DFT results

r2SCAN meta-GGA run on thortveitite-type Sc2Ge2O7 in C2/m, -3% biaxial strain in the (100) plane finished: minimum optical phonon frequency ω_min at the Γ point (imaginary modes negative) = -29.10 cm-1, direction-averaged optical dielectric constant = 3.607, long-wavelength refractive index n_∞ averaged over polarisation directions = 1.899; vs measured: unstrained Sc2Ge2O7 (C2/m): refractive index 1.847
DFT (PBEsol) run on TaBaP2 in R-3m (remark: without LO-TO splitting) finished: top zone-centre optical mode = 356 cm-1
optB86b-vdW run on Cd2Ge2AsP2Sb in C2 (remark: doubtful: it includes the strain energy of another functional's geometry) finished: E_form = 0.00 eV per atom
r2SCAN+rVV10 run on Pt3MnO6 in Cmmm (remark: not the ground state) finished: net magnetic moment μ = 0.50 μ_B/atom
HSE06 hybrid DFT run on strontium orthogermanate (Sr2GeO4) in I4/mmm finished: theoretical direct band gap = 5.056 eV
DFT-LDA run on PbCu2Te3 in Imm2 finished: E_form = -0.05 eV per atom
HSE06 hybrid DFT run on Li2TlAlSe2S2 in C2 finished: D_calc = 4.202 g/cm^3, average nearest-neighbor distance = 2.374 Å, lattice parameter along the a axis = 12.97 Å, b = 5.614 Å, c lattice constant = 5.602 Å, conventional unit cell angle β = 115.1 °
r2SCAN meta-GGA run on Cd6Se2TeS3 in P1 finished: E_form = -0.75 eV per atom
optPBE-vdW run on MgB2SeS3 in Cm, ε_biax = +2.25% in the (100) plane (remark: without LO-TO splitting) finished: top zone-centre optical mode = 725 cm-1
r2SCAN meta-GGA run on Ag2RuW in Cmcm finished: cell volume per atom = 15.8 Å³ per atom
r2SCAN+D3(BJ) run on AlAuMg in Cmcm finished: near-Fermi-level density of states (DOS, window half-width ≈ 0.2 eV) = 0.272 states/eV per atom
MACE-MPA-0 (machine-learned potential) run on In2Rh in I4/mcm finished: cell volume per atom = 20.7 Å³ per atom
PET-OMAD-S (machine-learned potential) run on ordered SrBr0.25Cl1.75 in P-43m finished: Hill-averaged shear modulus G_H = 13.60 GPa, Young's modulus (Voigt–Reuss–Hill average) = 36.34 GPa, largest normal-mode wavenumber at the simulation cell's Brillouin-zone center = 195.2 cm-1, enthalpy of mixing ΔH_mix from the Fm-3m end members SrCl2 and SrBr2 = 6.392 meV/atom, isotropic Poisson ratio (VRH) = 0.336, longitudinal sound velocity v_l (polycrystalline) = 4.059 km/s
LAK run on CdK4As2 in R-3m, under 2 GPa finished: directionally averaged hole effective mass (harmonic mean) = 2.106 mₑ
HSE06 hybrid DFT run on Zn3HgCd2Se6 in P3m1 finished: theoretical direct band gap = 1.217 eV, directionally averaged hole effective mass (harmonic mean) = 0.343 mₑ
vdW-DF3-opt1 run on NbHf2CN2 in I4mm finished: near-Fermi-level density of states (DOS, window half-width ≈ 0.2 eV) = 0.297 states/eV per atom
PBEsol+D3 run on CaZn2SSe2 in I-4m2 finished: E_form = -0.97 eV per atom
r2SCAN+SOC run on BaLa2SnO6 in R3, +3% uniaxial strain along [0001] finished: strain energy = 3.213 meV/atom, uniaxial stress (+ tensile, − compressive) = 2.058 GPa
r2SCAN meta-GGA run on CuZnPt2Ba4Sb4 in Imm2 finished: distance from antimony to the furthest atom in its first coordination sphere = 2.712 Å
SevenNet-0+D3(BJ) (machine-learned potential) run on YSeCl in F-43m finished: Hill-averaged shear modulus G_H = 16.68 GPa, Young's modulus (Voigt–Reuss–Hill average) = 46.64 GPa, single-crystal elastic constant C11 = 147.2 GPa, single-crystal elastic constant C12 = 40.41 GPa, single-crystal elastic constant C44 = 5.57 GPa, isotropic Poisson ratio (VRH) = 0.398
HISS run on Pt2ReTi3 in P4/mmm finished: near-Fermi-level density of states (DOS, window half-width ≈ 0.2 eV) = 0.580 states/eV per atom
DFT-LDA run on Si6CSn5 in C2 finished: theoretical band gap = 0.00 eV
PET-OMat-S (machine-learned potential) run on PtIrNiMn in Pmmm finished: cell volume per atom = 13.4 Å³ per atom
r2SCAN meta-GGA run on TaWRu4Ag2 in C2/m finished: E_form = 0.25 eV per atom